First-principles data

clean Co(0001) surface, surface Co atom (bonded to 9 Co, and to W of the adsorbate; level with the adsorbate-free surface's top heavy atom; one of 2 alike) beside the adsorbed product of the step W(CO)5* → W(CO)4* + CO* (earlier: W(CO)6 dissociates at its bond to CO), surface coverage 1.19 nm⁻²
functional: r²SCAN ΔSCF on r²SCAN+rVV10 geometries
remark: its lab check passed, but had no case like this; its calibration, in a metal, may not carry over; the product may have lower forms; about the mean of a spin-split line
Co 2p3/2 binding energy (referenced to the Fermi level, calibrated to one measured line): 778.46 eV